At the HSE06 level, C15H15FN2OS [#9] shows a calculated minimum vertical gap between the valence and conduction bands of 3.34 eV and a calculated Eg (with SOC) of 3.30 eV.